DFT-r2SCAN predicts that wurtzite ZnO with 41.7% Mg on the cation sublattice (stress-free, one quasi-random Zn28Mg20O48 cell, single domain) (remark: the same calculation in r2SCAN+rVV10 missed its lab check) has a piezoelectric coefficient d33 of 14.9 pm/V, a piezoelectric coefficient d31 of -6.8 pm/V, a piezoelectric coefficient d15 of -10.0 pm/V and an effective piezoelectric coefficient d33,f of a clamped film along c of 7.53 pm/V.
RPBE gives Mn at the coincidence interface of Rh(111) with β-Si3N4(0001) (one solute atom per 1.56 nm², matched at 25:3 surface cells, rotated by 30°, Si3N4 strained by 2% and 2%) (remark: the same calculation in r2SCAN missed its lab check; an idealized interface, with no sites tried inside the Si3N4; includes a transfer of charge that parted faces wouldn't have) a change in Griffith work of interfacial separation per solute atom (Rice-Wang, negative if embrittling), solute on the Si3N4 fracture surface of 0.62 eV.